First-principles data

KZnPd2F8 (P-1, #2) / r²SCAN / electron DOS effective mass 3.4 m_e / effective DOS Nc (T = 300 K) 1.5e+20 per cm³ / energy offset of the next same-spin conduction band 1.54 eV / opposite-spin CB edge relative to the overall CB minimum 1.35 eV / hole mass 4.5 m_e / mdh* 5.5 m_e
Cs2BaUSe4 (P2/m, #10) / r2SCAN+rVV10 / electron DOS effective mass 2.2 m_e / effective DOS Nc (T = 300 K) 8.2e+19 per cm³ / energy offset of the next same-spin conduction band 0.22 eV / opposite-spin CB edge relative to the overall CB minimum 0.99 eV / hole mass 2.3 m_e / mdh* 2.5 m_e
K4OsO5 (C2, #5) / r²SCAN / electron DOS effective mass 14 m_e / effective DOS Nc (T = 300 K) 1.3e+21 per cm³ / energy offset of the next same-spin conduction band 0.01 eV / mdh* 23 m_e / Nv at 300 K 2.8e+21 per cm³ / energy separation to the next valence band of the same spin 0.01 eV
RaPb4Se5 (Immm, #71) / r2SCAN+rVV10 / electron DOS effective mass 0.87 m_e / effective DOS Nc (T = 300 K) 2e+19 per cm³ / splitting between the lowest and second-lowest conduction bands 0.06 eV / hole mass 0.34 m_e / mdh* 0.58 m_e / Nv at 300 K 1.1e+19 per cm³
strontium orthoborate (R-3c, #167) / r²SCAN / electron DOS effective mass 0.49 m_e / effective DOS Nc (T = 300 K) 8.5e+18 per cm³ / splitting between the lowest and second-lowest conduction bands 1.06 eV / hole mass 2.8 m_e / mdh* 5.7 m_e / Nv at 300 K 3.4e+20 per cm³
RaSr2Po3 (P-3m1, #164) / r2SCAN+rVV10 / electron DOS effective mass 0.92 m_e / effective DOS Nc (T = 300 K) 2.2e+19 per cm³ / splitting between the lowest and second-lowest conduction bands 1.22 eV / hole mass 0.62 m_e / mdh* 0.73 m_e / Nv at 300 K 1.6e+19 per cm³
Rb2GaSb2 (Pnma, #62) / r2SCAN+rVV10 / electron DOS effective mass 1.4 m_e / effective DOS Nc (T = 300 K) 4.3e+19 per cm³ / splitting between the lowest and second-lowest conduction bands 0.23 eV / hole mass 2.2 m_e / mdh* 4.6 m_e / Nv at 300 K 2.4e+20 per cm³
LiInTeS4 (Imma, #74) / r²SCAN / electron DOS effective mass 0.53 m_e / effective DOS Nc (T = 300 K) 9.7e+18 per cm³ / splitting between the lowest and second-lowest conduction bands 0.87 eV / hole mass 0.95 m_e / mdh* 1.6 m_e / Nv at 300 K 4.9e+19 per cm³
Lu4MnS7 (Cm, #8) / r²SCAN / electron DOS effective mass 0.71 m_e / effective DOS Nc (T = 300 K) 1.5e+19 per cm³ / energy offset of the next same-spin conduction band 0.56 eV / hole mass 2.8 m_e / mdh* 5.8 m_e / Nv at 300 K 3.5e+20 per cm³
K2Zn2CrSe4 (C2/m, #12) / r2SCAN+rVV10 / electron DOS effective mass 5.9 m_e / effective DOS Nc (T = 300 K) 3.6e+20 per cm³ / energy offset of the next same-spin conduction band 1.15 eV / hole mass 14 m_e / mdh* 11 m_e / Nv at 300 K 9.6e+20 per cm³
RuNb3(PO4)6 (R3, #146) / r²SCAN / electron DOS effective mass 7.5 m_e / effective DOS Nc (T = 300 K) 5.2e+20 per cm³ / energy offset of the next same-spin conduction band 0.15 eV / opposite-spin CB edge relative to the overall CB minimum 0.18 eV / mdh* 15 m_e / Nv at 300 K 1.5e+21 per cm³
CaNi2O4 (P2/c) / r2SCAN+U / electron DOS effective mass 2.1 m_e / effective DOS Nc (T = 300 K) 7.4e+19 per cm³ / energy offset of the next same-spin conduction band 0.07 eV / opposite-spin CB edge relative to the overall CB minimum 0.26 eV / hole mass 5.1 m_e / mdh* 5.1 m_e